Simulation summary

Crystal, Symmetry, Theory, Remark, Highest magnetic moment on any atom [Bohr magnetons], Magnetization [T], Unsigned degree of spin polarisation at E_F [%], Energy of the lowest non-ferromagnetic order relative to the ferromagnetic state [meV per magnetic atom]
Ni3Pd4Cu, P4mm, r2SCAN, the magnetic order is undecided, 0.90, 0.37, 56, 2